Simulation summary

With DD-r²SCANH with spin-orbit coupling, we obtain for CaGe3Se4 in R3m an excess of the smallest direct bandgap over the fundamental bandgap at the DD-r2SCANH level of 0.03 eV.
Calculations on orthorhombic CaHfO3 in Pnma with DD-r²SCANH with spin-orbit coupling yield an excess of the smallest direct bandgap over the fundamental bandgap at the DD-r2SCANH level of 0.00 eV.
Calculations on MgZnSnO4 in Imma with DD-r²SCANH with spin-orbit coupling yield an excess of the smallest direct bandgap over the fundamental bandgap at the DD-r2SCANH level of 0.00 eV.
Calculations on Sr2SiS4 in P21/m with DD-r²SCANH with spin-orbit coupling yield an excess of the smallest direct bandgap over the fundamental bandgap at the DD-r2SCANH level of 0.19 eV.
With DD-r²SCANH with spin-orbit coupling, we obtain for Zn2SiSe4 in I-4 an excess of the smallest direct bandgap over the fundamental bandgap at the DD-r2SCANH level of 0.00 eV.
With DD-r²SCANH, we obtain for rhombohedral Al4C3 an excess of the smallest direct bandgap over the fundamental bandgap at the DD-r2SCANH level of 0.73 eV.
Calculations on TiNbSbO6 in Cc with DD-r²SCANH with spin-orbit coupling yield an excess of the smallest direct bandgap over the fundamental bandgap at the DD-r2SCANH level of 0.02 eV.
Calculations on Tl4SiS4 in Cc with DD-r²SCANH with spin-orbit coupling yield an excess of the smallest direct bandgap over the fundamental bandgap at the DD-r2SCANH level of 0.29 eV.